DFT results

* PtAl2 (C1) at aluminum richness 0.56: PBE (five facets) area fraction of {100} facets 4.86 %, proportion of the predominant facets 73.1 %, work function spread 106 meV, mean value of the surface stress -0.988 N/m